Simulation summary

Crystal  Symmetry  System  Theory  Remark  Result
GaAs (gallium(III) arsenide)  -  Ga-site vacancy next to an As-on-Ga antisite, charge -2, spin 1/2, about Cs symmetry, nucleus: Ga with 4 As at 2.45 to 2.46 Å, 10.23 Å from the atom with the most spin, mean of 2 alike  PBEsol on HSE06 geometries  -  integrated spin magnetization in the atom's Voronoi volume 0.008 electrons
cubic SiC (3C, F-43m) with 3.12% of the carbon atoms replaced by selenium (1.5×10²¹ cm⁻³)  -  periodic dopants in the neutral charge state, lattice vectors of the r2SCAN-relaxed undoped host, spin-orbit effects omitted  TASK on r2SCAN geometries  not checked against measurements  conduction band edge shift ΔE_c on doping (lowest split level) -0.777 eV; spectral weight of the lowest CBM-derived level 32 %; dopant-induced shift of the second-lowest CBM sublevel 0.008 eV; spectral weight of the second-lowest CBM-derived level 66 %
interstitial C near the interface of amorphous HfO2 on amorphous InGaZn4O7  -  6.0 Å into the amorphous InGaZn4O7 from interface 2, bonded to 3 O at charge +4  HSE  one site in one model; shallow levels aren't counted; includes a wider rearrangement of the stack  thermodynamically stable charge state for all Fermi levels in the gap of amorphous InGaZn4O7 4 e
silicon- and titanium-codoped HfO2, space group Pbcn (No. 60), cation-site fractions 6.25% Si and 6.25% Ti  -  zero external stress, random alloy modelled by one Hf28Si2Ti2O64 SQS  HSE06 on r2SCAN+rVV10 geometries  not checked against measurements  theoretical energy band gap (counting any defect levels) 5.00 eV
an O vacancy in amorphous In-Nb oxide (In:Nb = 5:1)  -  12 sampled sites that can trap electrons, Fermi level at the conduction band minimum  HISS  a learned potential made the glass; not checked against measurements; single trapped electrons weren't searched, and may be lower in hybrids  fraction of sites with stable charge state +2 50 %; fraction of sites with stable charge state 0 50 %
hexagonal Ru (ruthenium metal)  P6_3/mmc  pair of Mn atoms, each substituting for Ru,, supercell size 96 sites, actual separation 2.71 Å, lattice-site separation 2.71 Å, 4 shared neighboring host atoms, ↑↓ spin configuration  PBEsol on rescaled r2SCAN geometries  the same calculation in r2SCAN missed its lab check on indium's pairs in Cu and Ag; the functionals find different magnetic states  pair binding energy (positive when binding is favorable) -0.035 eV
bare β-Ga2O3(010)  -  surface Ga atom (bonded to H and 3 O; 0.1 Å above the adsorbate-free surface's top heavy atom) beside reacted H2 (split into H (on Ga) and H (on O)), coverage 0.73 per nm²  PBEsol ΔSCF on r2SCAN+rVV10 geometries  its lab check passed, but had no case like this; the surface is metastable, as it has a lower form; other products may be lower  Ga 2p3/2 binding energy shift relative to the substrate peak -0.65 eV
4H-silicon carbide  -  Cl-on-C substitution next to an As-on-Si substitution, 4H polytype, charge +1, spin 1/2, on the hexagonal site of C and the hexagonal site of Si, about Cs symmetry, nucleus: Si with 4 C at 1.88 to 1.90 Å, 2.65 Å from the atom with the most spin, mean of 2 alike  DD-PBE0 on HSE06 geometries  the isotropic part lacks core polarization  ²⁹Si isotropic hyperfine coupling constant -26.3 MHz; anisotropic ²⁹Si hyperfine constant b (A∥ = a + 2b) -1.18 MHz